First-principles data

Fm-3m LiBr(110) on top of Cmcm Sr3Sn2O7(100); r²SCAN+rVV10; work of separation (WoS) 0.79 J/m²; shortest film–substrate distance 1.78 Å; interface dipole (ID) 2.48 eV
Pnma Sb2S3(100) contacted by Pnma Ir3Si4(100); r²SCAN+rVV10 with HSE06 band edges (remark: this method failed a lab check: a barrier's change between two metals on one substrate); n-type Schottky barrier 0.55 eV; p-type Schottky barrier 1.24 eV
KTa0.75Nb0.25O3/KNbO3 on SrTiO3(001); a dielectric-dependent hybrid+SOC; valence-band offset (KTa0.75Nb0.25O3 minus KNbO3) -0.140 eV; theoretical band gap of KTa0.75Nb0.25O3 3.551 eV; theoretical band gap of KNbO3 2.983 eV
AlGaAs2 with an a-ErPrO3 overlayer; dielectric-dependent PBE0 (remark: a learned potential made the glass; this method failed its lab check; 4f levels left out); theoretical dielectric film band gap (Eg) 5.191 eV
Fm-3m BaS(100) deposited on I-42m Zr3GeO8(001); r²SCAN+rVV10 with HSE06 band edges; valence-band offset (BaS minus Zr3GeO8) 2.58 eV; conduction-band offset (BaS minus Zr3GeO8) -0.07 eV
Cmcm Al2TiO5(010) contacted by Fm-3m LuS(100); r²SCAN+rVV10 with HSE06 band edges (remark: this method failed a lab check: a barrier's change between two metals on one substrate); n-type Schottky barrier 0.49 eV; p-type Schottky barrier 4.24 eV
Pca21 HfO2(110) deposited on Amm2 BaTiO3(010); r²SCAN+rVV10 with HSE06 band edges; valence-band offset (HfO2 minus BaTiO3) -0.83 eV; conduction-band offset (HfO2 minus BaTiO3) 1.70 eV
β-Al1.25In0.5Ga0.25O3/β-Ga2O3 interface (substrate: β-Ga2O3(010)); a dielectric-dependent hybrid+SOC (remark: this method failed a lab check: barrier for holes); valence-band offset (β-Al1.25In0.5Ga0.25O3 minus β-Ga2O3) -0.121 eV
TaN-terminated Ta2N(11−21)–Co(0001) interface; r²SCAN+rVV10 (remark: this method failed its lab check); interfacial cleavage energy 4.26 J/m²; work of adhesion (capped at twice the metal surface energy) 4.26 J/m²; contact angle (CA) 48 °
InP/Hg0.125Zn0.875Se0.5Te0.5 interface (substrate: InP(110)); HSE06+SOC (remark: this method failed a lab check: barrier for electrons); conduction-band offset (Hg0.125Zn0.875Se0.5Te0.5 minus InP) 0.359 eV
crystalline TiZrN2/a-HfO2, with 2 interfacial O atoms per nm²; r2SCAN (remark: a learned potential made the glass; this method failed its lab check); EWF 4.035 eV
Fdd2 Ag2O3(010) contacted by Cmcm ScGe2(010); r²SCAN+rVV10 with HSE06 band edges (remark: this method failed a lab check: a barrier's change between two metals on one substrate); n-type Schottky barrier 0.38 eV; p-type Schottky barrier 1.32 eV